We ran rev-vdW-DF2//r2SCAN+rVV10 on MoO2Cl2 adsorbed on a full inhibitor layer of trimethoxy(propyl)silane (bound by Si(nPr)(OMe)3 + H* → SiC5H13O2* + CH4O; 2.8 per nm²), less one molecule per cell, on amorphous SiO2 with 4.1 OH per nm² (1.45 nm² cell) (remark: not checked against measurements; one patch of a glass that a learned potential made; the slab has a lower form) and found that its adsorption energy for molecular (undissociated) adsorption, negative if favorable is -0.66 eV.
We ran r2SCAN+rVV10 on tricarbonyl(trimethylenemethane)ruthenium adsorbed on a full inhibitor layer of butylphosphonic acid (bound by BuPO3H2 → PC4H10O3* + ½ H2; 5.4 per nm²), less one molecule per cell, on clean W(110) surface (slab cell with a surface area of 1.48 nm²) (remark: not checked against measurements; the reference layer relaxed to a lower form) and found that its adsorption energy for molecular (undissociated) adsorption, negative if favorable is -0.48 eV.